HSE06 gives F6Li2MoNa in R-3 (+3% uniaxial strain along [0001], other dimensions held) a maximum atom-resolved spin moment of 2.021 Bohr magnetons, an elastic strain energy of 3.251 meV/atom and a uniaxial stress (tension positive) of 2.729 GPa.